- Ta2MoGe2Si4 (C2, monoclinic), (001)-oriented surface, 19.8 Å thin film: r2SCAN+SOC WF 4.18 eV